Formula	Symmetry	Case	Theory	Phonon frequency at which cumulative κ<sub>lat</sub> reaches 50% of the total [cm-1]	Phonon frequency at which cumulative κ<sub>lat</sub> reaches 90% of the total [cm-1]
Li2 O1	Fm-3m, cubic	at 600 K	DFT (r2SCAN)	248	473
Ir3Sn7	Im-3m	at 300 K	DFT (r2SCAN)	46	110
Be5 Se2 Te3	I-4m2, tetragonal	at 300 K	DFT (r2SCAN)	76	136
Al1 N1 O2 Zn2	Cmc2<sub>1</sub>, orthorhombic	at 600 K	DFT (r2SCAN)	68	133
Ca2Mg(PO4)2·2H2O	P-1	at 600 K	DFT (r2SCAN)	87	273
Bi4O7	P-1	at 300 K	DFT (r2SCAN)	39	306
benitoite-type BaSnSi₃O₉	-	evaluated at temperature T = 300 K	DFT (r2SCAN)	52	262
Bi2 O5 Si1	C2/c, monoclinic	at 300 K	DFT (r2SCAN)	50	383
F2 Mn1 O8 P2 V1	P-1, triclinic	at 300 K	r2SCAN+U	74	320
α-CdCrO<sub>4</sub>	-	at 300 K	DFT (r2SCAN)	47	133
As1 Be1 P1 Sn1	I2<sub>1</sub>2<sub>1</sub>2<sub>1</sub>, orthorhombic	at 300 K	DFT (r2SCAN)	51	89
Al1 Ce3 Mg1 S7	P6<sub>3</sub>, hexagonal	at 600 K	DFT (r2SCAN)	37	126
Ba1 Cu1 O7 Te2	Ama2, orthorhombic	at 300 K	DFT (r2SCAN)	54	202
Ge1 Mn1 O6 Ti1	P4<sub>2</sub>nm, tetragonal	at 300 K	r2SCAN+U	102	272
GdO2	C2/m	at 600 K	DFT (r2SCAN)	69	167
SrCuSbOSe2	P21/m	at 300 K	DFT (r2SCAN)	34	104